First-principles data

- La$_{5}$P$_{4}$Se (space group #71), (010) face, La$_{5}$P$_{4}$Se termination above La$_{5}$P$_{4}$Se: r2SCAN+rVV10 surface energy σ 0.80 J/m2
- Ti$_{5}$TaC$_{6}$ (space group #12), (131) face, Ti$_{5}$TaC$_{6}$ termination above Ti$_{5}$TaC$_{6}$: r²SCAN work function 4.17 eV
- monoclinic HfO2 (space group P21/c), F on O's site next to Y on Hf's site: r²SCAN E$_{rel}$ (lowest found at r = 3.57 Å, q = 0, zero at the nearest pair) 0.30 eV, E$_{rel}$ (lowest found at r = 3.73 Å, q = 0, zero at the nearest pair) 0.34 eV, E$_{rel}$ (lowest found at r = 3.92 Å, q = 0, zero at the nearest pair) 0.31 eV, E$_{rel}$ (lowest found at r = 4.28 Å, q = 0, zero at the nearest pair) 0.34 eV, E$_{rel}$ (lowest found at r = 4.52 Å, q = 0, zero at the nearest pair) 0.32 eV, E$_{rel}$ (lowest found at r = 4.77 Å, q = 0, zero at the nearest pair) 0.30 eV
- Mn$_{2}$IBr$_{3}$ (space group #164): r2SCAN+U+rVV10 V/N 28.9 Å3/atom
- Ba$_{3}$SrTa$_{2}$O$_{9}$ (space group #164), (01-11) face, half a layer of BaO termination above Ba, from the bulk band edges: HSE electron affinity χ -0.37 eV
- Cd4TeSe3 (space group Pmm2), Cr on Cd's site, site 2h at 0.5 0.26 0.54, in the growth that favours it most: r2SCAN+rVV10 with HSE06 band edges E$_{form}$ (E$_{F}$ at midgap) 0.90 eV
- CaRu$_{2}$O$_{6}$ (space group #162), (0001) face, half a layer of Ca termination above 3 O, from the bulk band edges: HSE ionization energy 7.67 eV
- Ba$_{2}$PtIn (space group #8): r2SCAN+rVV10 V/N 40.7 Å3/atom